* diamond cubic Si (space group Fd-3m), point defect Au_Si, charge +1, spin 1, about Cs symmetry, nucleus: Si with 4 Si at 2.35 to 2.36 Å, 5.95 Å from the atom with the most spin, mean of 2 alike: HSE06 (remark: the ground state is unsure; the isotropic part lacks core polarization) ²⁹Si isotropic hyperfine coupling constant -7.77 MHz, anisotropic HF interaction constant b for ²⁹Si (defined by A∥ = a + 2b) -2.09 MHz
* 4H-SiC, point defect F_C, 4H polytype, charge +2, spin 1/2, on the quasi-cubic site of C, about Cs symmetry, nucleus: Si with 4 C at 1.87 to 1.89 Å, 3.08 Å from the atom with the most spin: PBEsol on HSE06 geometries (remark: this charge is never the stable one; the isotropic part lacks core polarization) ²⁹Si isotropic hyperfine coupling constant -25.0 MHz, anisotropic HF interaction constant b for ²⁹Si (defined by A∥ = a + 2b) -0.55 MHz
* low quartz (SiO2), V_O–Zr_Si, charge -1, spin 1/2, about C1 symmetry, nucleus: Si with 4 O at 1.58 to 1.63 Å, 3.27 Å from the atom with the most spin: PBEsol on HSE06 geometries (remark: the isotropic part lacks core polarization) ²⁹Si isotropic hyperfine coupling constant -17.0 MHz, anisotropic HF interaction constant b for ²⁹Si (defined by A∥ = a + 2b) -1.08 MHz
* β-Si3N4 (space group P63/m), O on N's site next to a vacancy of N, charge +1, spin 1/2, on the N site with 3 Si at a mean 1.73 Å and the N site with 3 Si at a mean 1.74 Å, about Cs symmetry, nucleus: Si with 2 N at 1.76 Å, with the most spin: PBEsol on HSE06 geometries (remark: this charge is never the stable one; the isotropic part lacks core polarization) ²⁹Si isotropic hyperfine coupling constant 16.6 MHz, anisotropic HF interaction constant b for ²⁹Si (defined by A∥ = a + 2b) -29.6 MHz